## V_O in amorphous In-Sn-O (In:Sn = 5:1 at. ratio), EF at the CBM, referenced to ½O₂
hybrid DFT (HSE06) results
remark: a learned potential made the glass; not checked against measurements
SD of E_form over sites (charge state +2): 0.68 eV